DFT results

α-cristobalite SiO2(101) with a single-silanol density of 4.9 nm⁻², reaction O-Zr(MeCp)2(OMe)* + H2O → O-Zr(MeCp)2(OH)* + MeOH (co-reactant's ligand exchange; following O-H* + Zr(MeCp)2Me(OMe) → O-Zr(MeCp)2(OMe)* + CH4; the grafted Zr is bonded to one O of the surface), A_cell = 1.63 nm² by rev-vdW-DF2//r2SCAN+rVV10 (remark: r2SCAN+rVV10 missed its lab check on barriers; a higher saddle may lie on the way) → activation barrier (from the adsorbed state) 0.79 eV, transition-state energy (relative to the separated reactants) 0.30 eV, reverse barrier (from the adsorbed products) 0.71 eV